ordered Sn0.5Ge1.5SiN4 (Pm) was studied in HSE06@PBE, where its theoretical widest DOS gap near the Fermi level EF equals 3.695 eV and its theoretical ε(lowest unoccupied) − ε(highest occupied) equals 3.695 eV. Within PBE0, ordered In0.25Ga0.75Te0.5Se0.5 (P3m1) is found to have a theoretical widest DOS gap near the Fermi level EF of 1.825 eV and a theoretical ε(lowest unoccupied) − ε(highest occupied) of 1.825 eV. Ti substituting for Ta (site 2 of 2) in YLuTa2O8 (P2) (1 in 4) was studied in MS2, where its theoretical widest DOS gap near the Fermi level EF equals 3.786 eV and its theoretical ε(lowest unoccupied) − ε(highest occupied) equals 0.000 eV. A Bi-on-Ge substitution (site 2 of 4) in ordered GeS0.25Te0.25Se0.5 (Pm) (1 in 16) was studied in DFT (LDA), where its theoretical widest DOS gap near the Fermi level EF equals 0.464 eV and its theoretical ε(lowest unoccupied) − ε(highest occupied) equals 0.000 eV. Sr2TiSnO6 (C2/m) was studied in DFT (r2SCAN), where its theoretical widest DOS gap near the Fermi level EF equals 3.254 eV and its theoretical ε(lowest unoccupied) − ε(highest occupied) equals 3.254 eV. A neutral Na monovacancy in NaAgTe (P4/nmm) (24-atom cell) was studied in DFT-PBE, where its theoretical widest DOS gap near the Fermi level EF equals 0.524 eV and its theoretical ε(lowest unoccupied) − ε(highest occupied) equals 0.000 eV. Within HSE06@PBE, a neutral O interstitial defect in hexagonal alpha-Al2S3 (30-atom cell) is found to have a theoretical widest DOS gap near the Fermi level EF of 4.013 eV and a theoretical ε(lowest unoccupied) − ε(highest occupied) of 4.013 eV. When undoped Al2S3 (α, P61) is measured, the band gap is 4.1 eV (300 K). Within r²SCAN+rVV10, In3GaSe4 (P3m1) is found to have a theoretical widest DOS gap near the Fermi level EF of 0.702 eV and a theoretical ε(lowest unoccupied) − ε(highest occupied) of 0.702 eV.